Within DFT (PBEsol), Mg_Sc in tetragonal Au2Sc in I4/mmm (1 in 9) is found to have an a of 3.499 Å, a cell parameter along the c axis of 8.691 Å, a ⟨d_NN⟩ (dopant site, 10-fold coordination) of 2.870 Å and a relative change in volume per atom of -0.251 %.
Within DFT (PBEsol), tetragonal Ni4ZrAs2 in P42/mnm is found to have an a of 6.992 Å, a cell parameter along the c axis of 3.718 Å, a ρ_calc of 8.694 g/cm^3, a mean distance to the closest neighbouring atom of 2.396 Å and a separation of the closest pair of atoms of 2.329 Å.
Within rVV10, Cl substituting for Se (next to 3 Mo) in WMoSe4 in P-6m2 (1 in 16) is found to have an a of 3.341 Å, a cell parameter along the c axis of 13.14 Å, a ⟨d_NN⟩ (dopant site, 3-fold coordination) of 2.552 Å and a relative change in volume per atom of -0.810 %.
trigonal Ga2InScO6 in P-3m1 was studied in DFT (PBEsol), where its a equals 3.311 Å, its cell parameter along the c axis equals 11.88 Å, its ρ_calc equals 5.816 g/cm^3, its mean distance to the closest neighbouring atom equals 1.980 Å and its separation of the closest pair of atoms equals 1.912 Å.